Simulation summary

La2Ni (space group I4/mcm, no. 140) by PET-OMat-S (machine-learned potential) => elastic constant C44 6.80 GPa, Poisson's ratio (Hill average) 0.384, longitudinal speed of sound in a polycrystal 2.851 km/s, transverse speed of sound in a polycrystal 1.239 km/s, elastic Debye temperature 139.5 K
GeS4Se6Sn4 (space group P3m1, no. 156) by rVV10 => elastic constant C44 8.77 GPa, Poisson's ratio (Hill average) 0.297
Br2HLa (space group R3m, no. 160) by optB88-vdW => elastic constant C44 7.99 GPa, Poisson's ratio (Hill average) 0.247
AlAs2In3Sb2 (space group P3m1, no. 156) by MACE-MPA-0+D3(BJ) (machine-learned potential) => elastic constant C44 15.36 GPa, Poisson's ratio (Hill average) 0.339, Vickers hardness (empirical estimate) 2.704 GPa, longitudinal speed of sound in a polycrystal 3.719 km/s, transverse speed of sound in a polycrystal 1.837 km/s, elastic Debye temperature 197.8 K
Al4AsBi3 (space group R3m, no. 160) by SevenNet-l3i5 (machine-learned potential) => elastic constant C44 12.03 GPa, Poisson's ratio (Hill average) 0.368, longitudinal speed of sound in a polycrystal 3.229 km/s, transverse speed of sound in a polycrystal 1.476 km/s, elastic Debye temperature 157.7 K
Cd4STe3 (space group I-42m, no. 121) by Stillinger-Weber (force field) => elastic constant C44 27.39 GPa, highest zone-centre vibration of the computed cell 334.8 cm⁻¹, Poisson's ratio (Hill average) 0.284, longitudinal speed of sound in a polycrystal 3.695 km/s, transverse speed of sound in a polycrystal 2.029 km/s, elastic Debye temperature 213.2 K
AuIn4Ni (space group P4/mmm, no. 123) by SevenNet-0 (machine-learned potential) => elastic constant C44 13.57 GPa, Poisson's ratio (Hill average) 0.392, longitudinal speed of sound in a polycrystal 3.101 km/s, transverse speed of sound in a polycrystal 1.306 km/s, elastic Debye temperature 156.4 K
Al2Ta3 (space group P4/mbm, no. 127) by EAM (force field) => elastic constant C44 61.11 GPa, Poisson's ratio (Hill average) 0.393, longitudinal speed of sound in a polycrystal 4.377 km/s, transverse speed of sound in a polycrystal 1.840 km/s, elastic Debye temperature 238.6 K
AsCs2F5 (space group I4mm, no. 107) by PET-MAD-S 1.6 (machine-learned potential) => elastic constant C44 7.72 GPa, Poisson's ratio (Hill average) 0.315, longitudinal speed of sound in a polycrystal 2.626 km/s, transverse speed of sound in a polycrystal 1.364 km/s, elastic Debye temperature 161.6 K
GeNaSb (space group P3m1, no. 156) by PBEsol => elastic constant C44 12.44 GPa, Poisson's ratio (Hill average) 0.251, longitudinal speed of sound in a polycrystal 3.502 km/s, transverse speed of sound in a polycrystal 2.020 km/s, elastic Debye temperature 221.8 K
AlMgScY (space group F-43m, no. 216) by HSE06 => elastic constant C44 72.19 GPa, Poisson's ratio (Hill average) 0.214, longitudinal speed of sound in a polycrystal 5.973 km/s, transverse speed of sound in a polycrystal 3.602 km/s, elastic Debye temperature 418.5 K
AgHf2Zr (space group P4/mmm, no. 123) by PET-MAD-S 1.6 (machine-learned potential) => elastic constant C44 76.40 GPa, Poisson's ratio (Hill average) 0.314, longitudinal speed of sound in a polycrystal 3.779 km/s, transverse speed of sound in a polycrystal 1.967 km/s, elastic Debye temperature 236.9 K